First-principles data

DFT-PBEsol predicts that CaAuBi (space group P6₃/mmc, no. 194) has a min. optical phonon freq. at Γ (imag. as negative) of -60.72 cm-1.

DFT-PBEsol gives CdSc₂O₄ (space group P4̄2m, no. 111) a min. optical phonon freq. at Γ (imag. as negative) of 102.8 cm-1, a relative permittivity εr (electronic contribution, averaged over directions) of 3.762, a long-wavelength refractive index n∞ averaged over polarisation directions of 1.940 and a birefringence (ne − no) of -0.099.

MACE-MPA-0 (machine-learned potential) gives YHfIr₂ (space group P4/mmm, no. 123) a min. optical phonon freq. at Γ (imag. as negative) of 73.59 cm-1.

DFT (LDA) gives HfZr (space group P6̄m2, no. 187) (under biaxial strain of +3% in the (0001) plane, other dimensions fixed) a min. optical phonon freq. at Γ (imag. as negative) of 78.34 cm-1.

MACE-MPA-0 (machine-learned potential) predicts that AuAg₂SnBi (space group P3m1, no. 156) has a min. optical phonon freq. at Γ (imag. as negative) of 55.02 cm-1.

DFT-PBEsol gives Hg2ZnSb2 (space group P3m1) a min. optical phonon freq. at Γ (imag. as negative) of 34.09 cm-1.

r2SCAN+D3(BJ) predicts that C₂H₃AuClN (space group P2₁/m, no. 11) has a min. optical phonon freq. at Γ (imag. as negative) of 25.15 cm-1.

EAM (force field) gives ZrAuAl (space group Imma, no. 74) a min. optical phonon freq. at Γ (imag. as negative) of 34.40 cm-1.

DFT-HSE06 predicts that ZrMg₂Ga (space group I4/mmm, no. 139) has a min. optical phonon freq. at Γ (imag. as negative) of 110.8 cm-1.

SevenNet-0 (machine-learned potential) predicts that CaZn₂O₃ (space group Immm, no. 71) has a min. optical phonon freq. at Γ (imag. as negative) of -111.9 cm-1.

MACE-MPA-0 (machine-learned potential) gives ZrFeBC (space group P4/nmm, no. 129) (remark: not the ground state) a min. optical phonon freq. at Γ (imag. as negative) of 102.8 cm-1.

SevenNet-l3i5 (machine-learned potential) predicts that Mg2PtGaO6 (space group R3) has a min. optical phonon freq. at Γ (imag. as negative) of 163.1 cm-1.

SevenNet-l3i5 (machine-learned potential) gives an isolated sheet of TiS₂ (titanium(IV) sulfide) (+2% equibiaxial in-plane strain) a min. optical phonon freq. at Γ (imag. as negative) of 136.7 cm-1.

DFT-PBEsol predicts that LaIrSi₂ (space group Cmcm, no. 63) has a min. optical phonon freq. at Γ (imag. as negative) of 82.25 cm-1.

SevenNet-l3i5 (machine-learned potential) gives SrCdS₂O₈ (space group R3̄, no. 148) a min. optical phonon freq. at Γ (imag. as negative) of 55.03 cm-1.

HSE06+D3 predicts that C₄F₆ (space group R3̄m, no. 166) has a min. optical phonon freq. at Γ (imag. as negative) of -48.05 cm-1.

SevenNet-l3i5 (machine-learned potential) gives Ba4Hf3RuO12 (space group P4/mmm) a min. optical phonon freq. at Γ (imag. as negative) of 55.07 cm-1.

SevenNet-l3i5 (machine-learned potential) predicts that RbLi₂LaCl₆ (space group R3̄, no. 148) has a min. optical phonon freq. at Γ (imag. as negative) of 45.61 cm-1.

PET-OMAD-S (machine-learned potential) predicts that Hg₃SbI₃ (space group Pm, no. 6) has a min. optical phonon freq. at Γ (imag. as negative) of 15.66 cm-1.

MACE-MPA-0 (machine-learned potential) gives Sc₂CuGa₂ (space group Amm2, no. 38) a min. optical phonon freq. at Γ (imag. as negative) of 93.09 cm-1.

N12 predicts that MoB4 (space group Immm) has a min. optical phonon freq. at Γ (imag. as negative) of 333.0 cm-1.

PET-OMat-S (machine-learned potential) gives Y₃Li₄Ge₄ (space group Immm, no. 71) a min. optical phonon freq. at Γ (imag. as negative) of 67.57 cm-1.

rVV10 gives C₁₄H₁₀Sb₄ (space group P1̄, no. 2) (remark: doubtful: the k-mesh, or the interpolation on it, may be too coarse) a min. optical phonon freq. at Γ (imag. as negative) of 46.70 cm-1.

rSCAN gives CoPt₃ (space group P4/mmm, no. 123) a min. optical phonon freq. at Γ (imag. as negative) of 81.06 cm-1.